Task: estimate the r2SCAN result for K2Zr(NH2)6 (R-3c).
Answer: rms atomic displacement of potassium per Cartesian direction at 0 K 0.075 Å, rms atomic displacement of zirconium per Cartesian direction at 0 K 0.042 Å, rms atomic displacement of nitrogen per Cartesian direction at 0 K 0.080 Å and rms atomic displacement of hydrogen per Cartesian direction at 0 K 0.149 Å